Compound  Symmetry  System  Functional  Remark  Defect-induced change in the 1s binding energy of one carbon atom 1.5 Å from the center of the defect (initial-state model, relative to the perfect crystal) [eV]  Initial-state C 1s core-level binding energy shift relative to the pristine crystal, averaged over 2 atoms at 2.1 Å from the defect center (lower value of 2 inequivalent site types at that distance) [eV]  C 1s BE shift vs. defect-free bulk in the initial-state approximation (single atom 2.1 Å from the defect centre, higher-valued of 2 environments at this distance) [eV]  C 1s ΔBE (initial state, defective minus perfect crystal, 2-atom average at 3.8 Å from the defect center) [eV]  C 1s ΔBE (initial state, defective minus perfect crystal, 2-atom average at 4.1 Å from the defect center) [eV]  Defect-induced change in the 1s binding energy of one carbon atom 4.3 Å from the center of the defect (initial-state model, relative to the perfect crystal) [eV]
4H-silicon carbide  P6<sub>3</sub>mc  O dopant on a C site adjacent to a C antisite on the Si site, 4H polytype, charge 0, on the Si site with 4 C at 1.88 to 1.89 Å and the C site with 4 Si at 1.88 to 1.90 Å  r2SCAN  such values missed their lab check  1.68  0.47  0.52  0.21  0.13  -0.28